DFT results

Compound & System & Functional & Remark & IR intensity per cell with the field normal to the surface [km/mol] \\
\hline
hydroxylated (101) face of α-cristobalite SiO$_2$ with 4.9 OH nm⁻² present as single silanols & band of the symmetric C-H stretch of CH3 bonded to Si (3 modes per cell) at the reacting site before the step O-SiMe3* + AlCl3 → O-AlCl2* + SiMe3Cl (earlier: SiMe3(NMe2) binds at O-H and loses NMe2 as HNMe2), supercell cross-section 1.6 nm² & rev-vdW-DF2 & not checked against measurements & 2.5 \\
Si(100)-(2×1), with one H on each dimer atom & band of the twist of CH2 bonded to two C (mixed with the rock of CH3 bonded to C; one mode per cell) at the reacting site after the step Si-H* + Ru(EtCp)(dmpd) → Si-Ru(EtCp)* + Hdmpd (dmpd = 2,4-dimethylpentadienyl), 1.2 nm² cell & rev-vdW-DF2 & not checked against measurements; the product may have lower forms & 2.1 \\
amorphous InGaZnO$_4$ with a surface OH density of 6.9 nm⁻² & band of the umbrella of SiH3 bonded to O (mixed with the antisymmetric deformation of SiH3 bonded to O; one mode per cell) at the reacting site after the step O-H* + SiH3(NiPr2) → O-SiH3* + HNiPr2, supercell cross-section 1.2 nm² & rev-vdW-DF2 & not checked against measurements; one small patch, and a learned potential made the glass; the product may have lower forms & 23 \\
bare α-Al2O3(0001) & band of the Al-O stretch of O bonded to two Al and Hf (one mode per cell) at the reacting site after the step HfCl4 → HfCl3* + Cl*, 1.4 nm² cell & PBEsol & not checked against measurements; other bonds also changed, which the equation doesn't show; the product may have lower forms; less sure, as it couples to atoms that were held & 50 \\
bare Mo(110) & band of the in-plane vibration of H bonded to three Mo (mixed with the up-and-down vibration of H bonded to three Mo; the 2nd highest in wavenumber of 3 such; one mode per cell) at the reacting site after the step SiH3* → SiH2* + H* (earlier: SiH4 dissociates at its bond to H), 1.1 nm² cell & r2SCAN+rVV10 & not checked against measurements; the product may have lower forms & 0.0 \\
hydroxyl-covered monoclinic HfO$_2$(001) with 7.6 bridged OH groups per nm² & band of the bend of OH bonded to two Hf and Mo (mixed with the bend of OH bonded to two Hf; the higher in wavenumber of 2 such; one mode per cell) at the reacting site after the step O-H* + MoO2Cl2 → O-MoO2Cl* + HCl, supercell cross-section 1.1 nm² & rev-vdW-DF2 & not checked against measurements; the product may have lower forms & 29 \\
Ru(0001) (clean) & band of the C-C stretch of CH bonded to two C and Ru (mixed with the skeletal bend at Ru bonded to two C and 9 Ru; the 4th highest in wavenumber of 5 such; one mode per cell) at the reacting site after the step RuCp2 → Ru(C5H5)* + C5H5*, supercell cross-section 1.0 nm² & r2SCAN+rVV10 & not checked against measurements; the product may have lower forms & 1.3 \\
amorphous Si$_3$N$_4$ surface terminated with 4.3 NH$_2$ and 4.3 NH groups per nm² & band of the antisymmetric N-H stretch of hydrogen-bonded NH2 bonded to Si (one mode per cell) at the reacting site after the step N-H* + Hf(NMe2)4 → N-Hf(NMe2)3* + HNMe2, supercell cross-section 1.2 nm² & r2SCAN+rVV10 & not checked against measurements; one small patch, and a learned potential made the glass; the product may have lower forms & 0.8 \\
otherwise clean Si0.25Ge0.75(001)-2×1 & band of the bend of SiH bonded to three Ge (2 modes per cell) at the reacting site before the step H* + H* → H2(g) (at neighbouring atoms of two dimers in one row (Si-H and Si-H)), supercell cross-section 2.5 nm² & rev-vdW-DF2 & not checked against measurements & 0.2 \\
Rh(111) (clean) & band of the up-and-down vibration of H bonded to three Rh (one mode per cell) at the reacting site before the step Br* + H* → HBr (earlier: HBr dissociates at a bond to H), supercell cross-section 1.0 nm² & r2SCAN+rVV10 & not checked against measurements & 0.4 \\